compound  space group  functional  result
chalcopyrite GaCuSe2  -  derived from AFQMC on cohesion (with the RPA's size correction)  correlation part of the cohesive energy 1.67 eV per atom
SnPbO4  I-4, tetragonal  r²SCAN  net magnetization 0.00 μB per atom